First-principles data

diamond cubic elemental silicon in Fd3̄m, No. 227 / PBEsol / theoretical bandgap 0.51 eV; vs observed: band gap = 1.12 eV (298 K)
Cd₅SSe₂Te₂ in R3m, No. 160 / PBE / theoretical bandgap 0.00 eV
Sn3S4Se2 in P-3m1 / B3LYP / theoretical bandgap 1.90 eV
CaCl2-type vanadium(IV) oxide / HSEsol / theoretical bandgap 0.00 eV; vs observed: VO2 (monoclinic, P21/c): band gap = 0.7 eV (low-temperature semiconducting phase)